Calculated properties

DFT (PBEsol) predicts that the Ta2MgO6(001) surface [P42/mnm, #136] (9.2 Å thin film) has a surface energy of 2.14 J/m².
DFT (PBE) predicts that the (100) surface of Hf3Ti2N5 [C2/m] (18.2 Å film) has a work function φ of 4.10 eV.
RPBE gives the Si2CGe(11-20) surface [P3m1, #156] (7.0 Å thin film) (remark: doubtful: it includes the strain energy of another functional's geometry) a surface energy of 0.21 J/m².
HSE06@PBE gives the (110) surface of BeSnP2 [I-42d] (9.5 Å film) a theoretical E_g (direct) of 1.370 eV.
PBE+D3(BJ) gives the Al2Ga2InAs5(010) surface [Cm, #8] (8.2 Å thin film) an IP of 5.10 eV.
DFT (PBE) gives the Al3In3SbP2As3(10-10) surface [P31m, #157] (6.2 Å thin film) a CBM depth below vacuum of 4.28 eV.
DFT (PBEsol) predicts that a neutral Ti interstitial in TiCdCu2S4 [I-42m, #121] (pure-element reservoirs, 32-atom supercell) has a defect formation enthalpy ΔH_f of 0.22 eV.
HSE06@PBE gives the AuCsO(100) surface [Cmcm, #63] (5.8 Å thin film) a CBM depth below vacuum of 1.06 eV.
DFT (PBE) predicts that V substituting for Zr (site 1 of 2) in HfNbZr2Ti2N6 [Pm] (1 in 4) (remark: doubtful: it includes the strain energy of another functional's geometry) has a ΔE_sub of 1.60 eV.
DFT (PBE) gives a sheet of CrSiTe3 a CBM depth below vacuum of 4.34 eV.
DFT (PBEsol) predicts that a neutral O vacancy (next to 3 Al and 1 Zn) in ZnCdGaAl3O8 [R3m] (28-atom cell) has a mean outward relaxation of the nearest neighbours around the defect of -0.060 Å and a largest host-atom relaxation distance of 0.345 Å.
DFT (PBEsol) predicts that the ZrGe(001) surface [Fm-3m, #225] (16.2 Å thin film) has a mean NN distance of 2.673 Å, a film thickness t from the outermost nuclear positions of 13.90 Å and a separation of the closest pair of atoms of 2.622 Å.
PBE0@PBE predicts that rock-salt CaO [Fm-3m] has a theoretical E_g (direct) of 6.801 eV. Experiment gives CaO (Fm-3m) a smallest direct gap of 6.88 eV (NaCl structure, 2 K, at X).
DFT (PBEsol) predicts that a (001) film of MoFeSi2 (around 9 Å in thickness, indices relative to the ordered structure's axes, outermost Mo exchanged for Cr) has a mean NN distance of 2.349 Å, a height difference Δz between the highest and lowest atoms of 7.713 Å and a first-neighbor distance from a substitutional site to the film's host atoms of 2.412 Å.
PBE+D3(BJ) gives a neutral V-on-W antisite in WVS4 [Amm2] (under -3% of biaxial strain in the (10-10) plane, 24-atom cell) a mean outward relaxation of the nearest neighbours around the defect of -0.054 Å and a largest host-atom relaxation distance of 0.054 Å.
DFT-LDA predicts that the AlAgSSe(010) surface [Cc, #9] (8.2 Å thin film) (remark: doubtful: it includes the strain energy of another functional's geometry) has a surface energy of 0.55 J/m².